Calculated properties

Q: What does PET-OMat-S (machine-learned potential) give for Al3As4S16Sc in I-4, No. 82 (remark: doubtful: the cell and its end members may not have kept one structure)?
A: The enthalpy of mixing ΔH_mix from the I-4 end members ScAsS4 and AlAsS4 is 3.053 meV per atom.